Calculated properties

[MACE-MPA-0 (machine-learned potential)] orthorhombic perovskite YGaO3: bulk modulus K = 178 GPa
[DFT-PBE] fcc Pt: bulk modulus K = 251 GPa; vs observed: bulk modulus = 282.7 GPa (298 K)
[PET-OMAD-S (machine-learned potential)] GaBSb2 (P-4m2): bulk modulus K = 69 GPa
[EAM (force field)] rhombohedral FePtNi2 (R-3m): bulk modulus K = 162 GPa
[PET-OMat-S (machine-learned potential)] CsCl-type TiOs: bulk modulus K = 243 GPa
[DFT (LDA)] LiZnP (F-43m): bulk modulus K = 77 GPa
[rigid-ion Morse (force field)] tetragonal BaCaSn2O6 (P4/mmm): bulk modulus K = 156 GPa
[EAM (force field)] TiTaW2 (Pmmm): bulk modulus K = 209 GPa
[DFT-PBE] cubic PdAu7 (Fm-3m): bulk modulus K = 144 GPa
[DFT-r2SCAN] cubic ordered Ge0.125Si0.875 (P-43m): bulk modulus K = 94 GPa
[DFT-PBEsol] rhombohedral Li2TaSbO6 (R3): bulk modulus K = 143 GPa
[MACE-MPA-0 (machine-learned potential)] Co3Ni4Al4 (P3m1): bulk modulus K = 160 GPa